Calculated properties

| Compound | Symmetry | Case | Method | Remark | Result | lab value |
|---|---|---|---|---|---|---|
| Sc_i in amorphous Al₂O₃ | - | lowest-energy site per supercell, averaged over supercells | PBEsol on r2SCAN geometries | not checked against measurements; a learned potential made the glass; charge or spin leaves the guest in some cells; an electronic state is unsure; this method may prefer other sites | transition level above valence band (+2/+1) 2.96 eV | - |
| monoclinic hafnium(IV) oxide | #14 | Au_Hf, overall spin moment 1 μB when the defect charge is +2, 0 μB when it is +1 | DD-r2SCAN | the host itself traps this carrier about as well | transition level above valence band (+2/+1) 0.74 eV; transition level below conduction band (+2/+1) 5.84 eV | - |
| one extra Na atom in organosilicate glass (SiCOH) with a 1:1 methyl:Si ratio | - | lowest-energy site per supercell, averaged over supercells | DD-PBE0 on r2SCAN geometries | not checked against measurements; the glass is a bond-switching model | transition level above valence band (+1/0) 7.55 eV | - |
| 4H-carborundum | - | Moᵢ, overall spin moment 3 μB when the defect charge is +3, 2 μB when it is +2 | r²SCAN | the spin is unsure; this method missed its lab check | transition level above valence band (+3/+2) 0.06 eV; transition level below conduction band (+3/+2) 2.55 eV | - |
| hexagonal lanthanum sesquioxide | #164 | Pd_La | DD-RSH-CAM | less sure for a partly filled d or f shell; r2SCAN misplaces the host's 4f levels; a charge may not be stable; the host's gap may be too wide | transition level above valence band (-1/-2) 3.82 eV; transition level below conduction band (-1/-2) 2.46 eV; transition level above valence band (-2/-3) 4.05 eV; transition level below conduction band (-2/-3) 2.24 eV | - |
| α-quartz silicon(IV) oxide | #154 | Alᵢ | DD-RSH-CAM | a lower state may be missing; a charge may not be stable; the host's gap may be too wide; this method missed its lab check | transition level above valence band (-1/-2) 10.67 eV; transition level below conduction band (-1/-2) 0.25 eV; transition level above valence band (-2/-3) 10.74 eV; transition level below conduction band (-2/-3) 0.18 eV | - |
| α-trisilicon tetranitride | - | Zr_Si, substitutional on Wyckoff letter c (multiplicity 6), nitrogen coordination number 4, mean neighbour distance 1.74 Å | HSE | less sure for a partly filled d or f shell; the carriers may be the host's own; a charge may not be stable; the host's gap may be too narrow | transition level above valence band (-1/-3) 5.54 eV; transition level below conduction band (-1/-3) 0.60 eV; transition level above valence band (-3/-4) 5.68 eV; transition level below conduction band (-3/-4) 0.45 eV | - |
| B-ditantalum pentoxide | - | Znᵢ | DD-RSH-CAM | a lower state may be missing; this method missed its lab check | transition level above valence band (+2/+1) 5.06 eV; transition level below conduction band (+2/+1) 0.59 eV | - |
| CaF2 | Fm-3m | Si on F's site | DD-RSH-CAM | an unsure finite-size correction; the host's gap may be too wide | transition level above valence band (+5/+3) 7.75 eV; transition level below conduction band (+5/+3) 5.59 eV | - |
| ordered Sc₀.₁₂₅Al₀.₈₇₅N | #8 | Ni_Al, ordered alloy, Wyckoff position 2a, coordinated by 4 N at an average distance of 1.91 Å | G0W0@r2SCAN + r2SCAN relaxation energies | less sure for a partly filled d or f shell; a charge may not be stable; an unsure finite-size correction; the host's gap may be too narrow; not converged with the cell's size; not checked against measurements | transition level above valence band (-2/-3) 5.84 eV | - |
| ordered inverse spinel dizinc stannate | #91 | Kᵢ | DD-RSH-CAM + a hydrogenic model with r2SCAN's band mass | a lower state may be missing; the host's gap may be too wide; this method missed its lab check | transition level above valence band (+1/0) 4.75 eV; transition level below conduction band (+1/0) 0.03 eV | - |
| elemental silicon | - | H_Si | r2SCAN with HSE06 band edges | this method missed its lab check | transition level above valence band (0/-1) 0.91 eV; transition level below conduction band (0/-1) 0.23 eV | Si (Fd-3m): defect level below the conduction band 0.6 eV (for H, acceptor (0/-), isolated atomic hydrogen) |